RPBE run on hydrogen diffusion along the (11-21)[1-100] symmetric tilt grain boundary in hexagonal close-packed ruthenium (remark: the same calculation in r2SCAN missed its lab check) finished: Arrhenius activation energy for diffusion along [1-100], including any point-defect formation term = 0.46 eV, Arrhenius activation energy for diffusion along [11-2-6], including any point-defect formation term = 0.46 eV, activation energy in the easiest direction minus the bulk value = -0.04 eV, segregation-corrected activation energy difference, Qgb + E_seg − Q_bulk (easiest direction) = -0.03 eV
PBEsol run on boundary diffusion of Ti along the Σ5 (001) TGB in face-centered cubic Rh (remark: the same calculation in r2SCAN missed its lab check) finished: Arrhenius activation energy for diffusion along [310], including any point-defect formation term = 2.05 eV, Arrhenius activation energy for diffusion along [-130], including any point-defect formation term = 2.06 eV
RPBE run on H diffusion along the Σ7 (321)[-111] symmetric tilt grain boundary in bcc Mo (remark: the same calculation in r2SCAN missed its lab check) finished: Arrhenius activation energy for diffusion along [-111], including any point-defect formation term = 0.17 eV, Arrhenius activation energy for diffusion along [1-45], including any point-defect formation term = 0.94 eV, activation energy in the easiest direction minus the bulk value = 0.01 eV, segregation-corrected activation energy difference, Qgb + E_seg − Q_bulk (easiest direction) = -0.75 eV
r²SCAN run on diffusion of Bi along the Σ11 (113)[1-10] symmetric tilt GB in fcc Cu (remark: this method missed its lab check) finished: Arrhenius activation energy for diffusion along [1-10], including any point-defect formation term = 1.26 eV, Arrhenius activation energy for diffusion along [33-2], including any point-defect formation term = 1.47 eV, activation energy in the easiest direction minus the bulk value = -0.20 eV, segregation-corrected activation energy difference, Qgb + E_seg − Q_bulk (easiest direction) = -0.79 eV
RPBE run on bulk diffusion of B in Ir (remark: the same calculation in r2SCAN missed its lab check) finished: Q (formation + migration) = 2.26 eV